DFT results

Task: estimate the SevenNet-l3i5 (machine-learned potential) result for Y4CoIrPd in P2/m.
Answer: incompressibility 75 GPa